r2SCAN predicts that Tl₄Zr₂Sc₂C₃ in R3̄m has a density of 8.88 g/cm³, an energy above competing phases of 5 meV/atom, a cohesive energy of 5.19 eV/atom and a states at Fermi level of 0.20 per eV per atom. r²SCAN+D4 predicts that RaBON in R3̄c has a density of 6.89 g/cm³ and an energy above competing phases of 20 meV/atom.